Simulation summary

According to HSE06 hybrid DFT, PbTeI6 in P312 has a computed band gap of 1.9 eV. According to HSE06 hybrid DFT, Li2Hg2AlP3 in Imm2 has a computed band gap of 1.1 eV. At the r2SCAN meta-GGA level, Ag3MoO3F3 in R3 shows a computed band gap of 2.1 eV. At the HSE06 hybrid DFT level, Li3LuAs2 in P-3m1 shows a computed band gap of 0.7 eV. At the r2SCAN meta-GGA level, Na3Ca2TaO6 in Fddd shows a computed band gap of 4.8 eV. According to HSE06 hybrid DFT, HgBr in I4/mmm has a computed band gap of 2.9 eV. At the r2SCAN meta-GGA level, Tl2CaS2 in P-3m1 shows a computed band gap of 1.6 eV. At the r2SCAN meta-GGA level, TiBeC in P6_3/mmc shows a computed band gap of 0.0 eV. At the HSE06 hybrid DFT level, Ag3SbSe4 in Pmn2_1 shows a computed band gap of 0.9 eV. According to r2SCAN meta-GGA, Ca4Ti3GeO12 in P21/c has a computed band gap of 3.1 eV. At the HSE06 hybrid DFT level, Sr2H2(BH4)I in R3m shows a computed band gap of 4.0 eV. At the r2SCAN meta-GGA level, RbClF2 in R-3m shows a computed band gap of 3.9 eV. At the HSE06 hybrid DFT level, ScOCl in Cmcm shows a computed band gap of 6.0 eV. According to HSE06 hybrid DFT, Ag2ZnI4 in I-4 has a computed band gap of 3.2 eV. According to HSE06 hybrid DFT, ScF3 in Pnma has a computed band gap of 8.3 eV. At the HSE06 hybrid DFT level, Ba4SbAsO in I4mm shows a computed band gap of 1.2 eV.